- Ir$_2$RhCu (#99): r²SCAN unit cell dimension a 2.714 Å, c-axis length 7.318 Å, theoretical density 16.97 g/cm3, average distance from each atom to its closest neighbor 2.638 Å
- Sr3CaAg8 (Cm): HSE enthalpy of formation -0.26 eV/atom
- ordered Sn$_{0.5}$Si$_{0.25}$Ge$_{0.25}$O$_2$ (#119): HSE theoretical E$_{gap}$ 3.61 eV
- SnZr$_2$Se$_3$Te$_3$ (#8): GGA-PBEsol electronic DOS in a window of about ±0.2 eV centered on the Fermi energy 0.293 states/eV per atom
- ordered Mg$_{0.4}$Cd$_{0.4}$Hg$_{0.2}$Te (#160), -2.4% (0001) biaxial strain: PET-OMat-S (machine-learned potential) min. optical phonon freq. at Γ (imag. as negative) 17.71 cm⁻¹
- Sc$_3$AgZn$_3$Si$_2$ (#189): r²SCAN enthalpy of formation -0.60 eV/atom
- MgIn$_2$SnAs$_4$ (#121), +0.5% (001) biaxial strain: GW (G₀W₀@HSE06) theoretical E$_{gap}$ 0.99 eV
- RbCdSbF$_6$ (#149): r²SCAN (remark: doubtful: two programs disagree under PBEsol) c-axis length 5.731 Å
- PdCu2Sn2 (P-6m2): MS0 electronic DOS in a window of about ±0.2 eV centered on the Fermi energy 0.246 states/eV per atom
- Y$_2$CoRu$_3$P$_4$ (#21), +2% (001) biaxial strain: PET-OMat-S (machine-learned potential) mean atomic volume 15.7 Å³ per atom
- AuInPd2 (P4/mmm): r²SCAN min. optical phonon freq. at Γ (imag. as negative) 102.8 cm⁻¹
- LaAg$_2$Pt$_3$ (#65), with the lattice vectors of LaRh$_2$Pt$_3$: GGA-PBEsol electronic DOS in a window of about ±0.2 eV centered on the Fermi energy 0.456 states/eV per atom, direction-averaged Drude plasma frequency 4.851 eV, ρ$_{0λ}$ averaged over transport directions 13.43 10⁻¹⁶ Ω m²
- Sb$_2$S$_2$Se (#166), at 1.5 GPa: r²SCAN+D3(BJ) unit cell dimension a 3.907 Å, c-axis length 27.52 Å, theoretical density 5.294 g/cm3, average distance from each atom to its closest neighbor 2.717 Å, shortest Se–X distance (X in the first shell) 2.956 Å, longest center-to-vertex distance in the Se coordination polyhedron 2.956 Å
- LuBiO3 (R3c): r²SCAN orientationally averaged electronic relative permittivity ε$_r$,∞ 4.994, static refractive index n(0) averaged over directions 2.235, birefringence (n$_e$ − n$_o$) -0.035
- HfZrMoCu (F-43m): GGA-PBEsol electronic DOS in a window of about ±0.2 eV centered on the Fermi energy 0.705 states/eV per atom, average electron speed at the Fermi level 4.243 10⁵ m/s, G$_H$ 59.43 GPa, polycrystalline Young's modulus (Hill) 158.0 GPa, elastic constant C$_{11}$ 215.1 GPa, elastic constant C$_{12}$ 124.0 GPa
- ZrVP (#139): GGA-PBEsol (remark: without LO-TO splitting) highest optical phonon frequency at Γ 383 cm⁻¹
- NaAg$_3$HfSe$_4$ (#215): r²SCAN theoretical density 5.555 g/cm3, average distance from each atom to its closest neighbor 2.627 Å, unit cell dimension a 6.311 Å, ⟨d⟩ from the Hf site to its 4 NNs 2.539 Å
- AuBiOTe (Cmme), at 4.5 GPa: HSE theoretical minimum direct band gap 0.432 eV
- BaMg3O4 (Cmmm): mBJ m$_e$* 0.39 mₑ
- ordered MgSe$_{0.5}$S$_{1.5}$ (#6): PET-MAD-S 1.6 (machine-learned potential) G$_H$ 19.97 GPa, polycrystalline Young's modulus (Hill) 53.88 GPa, Γ-point frequency of the computational cell's topmost phonon branch 480.8 cm⁻¹, alloy formation enthalpy from the R$\bar{3}$m parent compounds MgSe$_2$ and MgS$_2$ 14.99 meV/atom, VRH Poisson's ratio 0.349, longitudinal wave speed c$_L$ in a polycrystal 5.466 km s⁻¹
- AuZn (#221), with the lattice vectors of AuCu: r²SCAN (remark: without LO-TO splitting) highest optical phonon frequency at Γ 170 cm⁻¹
- B$_3$P$_2$N (#156): GGA-PBEsol m$_e$* 0.47 mₑ
- Mg4Pt2GaSi (P-6m2): r²SCAN unit cell dimension a 4.316 Å, c-axis length 8.563 Å, theoretical density 7.035 g/cm3, average distance from each atom to its closest neighbor 2.660 Å
- GaB$_3$As$_4$ (#160), at 10 GPa: r²SCAN unit cell dimension a 3.433 Å, c-axis length 34.37 Å, theoretical density 5.705 g/cm3, average distance from each atom to its closest neighbor 2.064 Å, ⟨d⟩ from the Ga site to its 4 NNs 2.284 Å